bare Ru(0001), reaction HfCl4 → HfCl3* + Cl* at a full inhibitor layer of benzenethiol (bound by PhSH → C6H5S* + ½ H2; 1.9 per nm²), less one molecule per cell,, 1.57 nm² cell, gas at 10 Pa by transition-state theory on rev-vdW-DF2//r2SCAN+rVV10 (remark: not checked against measurements; with estimated vibrations) → Arrhenius activation energy for reaction from the adsorbed state (250 °C) 0.31 eV, log10 of the first-order rate constant for reaction of the adsorbed species, in s⁻¹, at 250 °C 10.1, base-10 logarithm of the reverse rate coefficient in s⁻¹ at 250 °C 11.3, log10 of the one-way (forward) rate per site in s⁻¹ at 250 °C, with no reverse reaction 4.1
bare (111) face of platinum, reaction C4H9S* + H2 → BuSH + H* at a full inhibitor layer of butanethiol (bound by BuSH → C4H9S* + ½ H2; 5.4 per nm²), in-plane cell area 1.67 nm² by optB88-vdW//r2SCAN+rVV10 (remark: r2SCAN+rVV10 missed its lab check on layers' densities and losses; a lower path may exist; the reference surface relaxed to a lower form) → activation energy from the adsorbed state 0.88 eV, transition-state energy relative to the separated reactants 0.83 eV, largest E_a from a path minimum 0.61 eV